DFT results

DFT (r2SCAN) run on hexagonal boron nitride, substitutional C on the B site paired with substitutional O on the N site, at the measured lattice, charge 0, Cs symmetry, atom: the defect's C, with 2 N as neighbours finished: angle between two C–N bonds at the central carbon atom = 114 degrees